Compound; Space group; Case; Functional; Result
YSeF; P4/nmm; -; r2SCAN+D3(BJ)-ATM; enthalpy of formation -3.2 eV per atom
NiPd3(100) surface; I4/mmm; film thickness 7.6 Å; LDA; work function φ 5.4 eV
Sn2Cu3Pd4(100) surface; C2/m; film thickness 8.0 Å; r2SCAN; surface energy 1.4 J/m^2
AlGaTi4N2; P-6m2; neutral Al on the Ti site (site 2 of 2), 32-atom supercell; r2SCAN; density of states within about 0.4 eV of the Fermi energy 0.404 states/eV per atom